With rev-vdW-DF2, we obtain for an ordered monolayer of the carboxylic acid C12H25NO2 (R-COOH → RCOO* + H*, R = 11-aminoundecyl, H* on a surface anion) on clean (001) surface of monoclinic HfO2 (remark: this kind of calculation missed its lab check; at one density or more, includes a rearrangement of the surface) a surface coverage giving the lowest energy per molecule, out of 2.53 and 3.79 of 2.53 molecules/nm².